Calculated properties

r2SCAN predicts that MnPd8Al2 (C2/m) has a mean net atomic charge of Mn from Bader analysis of 0.95 e, a mean net atomic charge of Pd from Bader analysis of -0.60 e and a mean net atomic charge of Al from Bader analysis of 1.94 e.